First-principles data

Formula	Theory	Calculated energy band gap [eV]
zinc-blende SnC	PBE	0.64